Q: What does PET-OMat-S (machine-learned potential) give for Cr$_{3}$W$_{6}$Re$_{2}$ [C2/m]?
A: The isotropic shear modulus μ (Hill approximation) is 123.0 GPa, the Young's modulus (Voigt–Reuss–Hill average) is 320.8 GPa, the ν$_{VRH}$ is 0.304, the polycrystalline P-wave velocity is 5.140 km s⁻¹, the v$_{t}$ (polycrystal) is 2.725 km s⁻¹ and the Debye characteristic temperature from elastic data is 368.7 K.

Q: What does PBEsol give for InGa$_{3}$As$_{3}$Sb [P3m1]?
A: The isotropic shear modulus μ (Hill approximation) is 31.41 GPa, the Young's modulus (Voigt–Reuss–Hill average) is 80.06 GPa, the c$_{11}$ is 102.4 GPa, the c$_{12}$ is 42.56 GPa, the c$_{13}$ is 28.69 GPa and the c$_{33}$ is 128.2 GPa.